[PBEsol+DMFT] TaNi2Ge3 in P4/mmm: largest lasting moment of a d shell in the paramagnet = 0.038 μB, largest instantaneous moment of a d shell = 0.964 μB, mass enhancement of the quasiparticles = 1.102
[PBEsol+DMFT] FeCuN in P4/nmm, No. 129, at p = 12 GPa: largest lasting moment of a d shell in the paramagnet = 2.973 μB, largest instantaneous moment of a d shell = 3.231 μB
[PBEsol+DMFT] Cr2MoRh9 in P-3m1, No. 164: largest lasting moment of a d shell in the paramagnet = 2.241 μB, largest instantaneous moment of a d shell = 2.962 μB
[PBEsol+DMFT] LaBiRuAlO6 in R3, No. 146, at p = 12 GPa: largest lasting moment of a d shell in the paramagnet = 0.877 μB, largest instantaneous moment of a d shell = 1.365 μB
[PBEsol+DMFT] RhPSe in P213: largest lasting moment of a d shell in the paramagnet = 0.000 μB, largest instantaneous moment of a d shell = 1.175 μB
[PBEsol+DMFT] Cr3Si-type Mo3Al: largest lasting moment of a d shell in the paramagnet = 0.000 μB, largest instantaneous moment of a d shell = 1.754 μB, mass enhancement of the quasiparticles = 1.103
[PBEsol+DMFT] Ta3Ti2W in Cmmm, No. 65: largest lasting moment of a d shell in the paramagnet = 0.192 μB, largest instantaneous moment of a d shell = 1.628 μB, mass enhancement of the quasiparticles = 1.096
[PBEsol+DMFT] RuRh in Pmmn, No. 59, lattice parameters set to RuPt values: largest lasting moment of a d shell in the paramagnet = 0.146 μB, largest instantaneous moment of a d shell = 1.628 μB, mass enhancement of the quasiparticles = 1.231
[PBEsol+DMFT] Pd3TeSe in R3, No. 146: largest lasting moment of a d shell in the paramagnet = 0.021 μB, largest instantaneous moment of a d shell = 0.778 μB, mass enhancement of the quasiparticles = 1.056
[PBEsol+DMFT] Ni5Au in P4/mmm, No. 123: largest lasting moment of a d shell in the paramagnet = 0.380 μB, largest instantaneous moment of a d shell = 1.042 μB, mass enhancement of the quasiparticles = 2.530
[PBEsol+DMFT] Re2CoGa in F-43m, No. 216, lattice parameters set to Mn2CoGa values: largest lasting moment of a d shell in the paramagnet = 0.740 μB, largest instantaneous moment of a d shell = 1.537 μB, mass enhancement of the quasiparticles = 1.870
[PBEsol+DMFT] Nb2CSi in P63/mmc: largest lasting moment of a d shell in the paramagnet = 0.047 μB, largest instantaneous moment of a d shell = 1.687 μB, mass enhancement of the quasiparticles = 1.057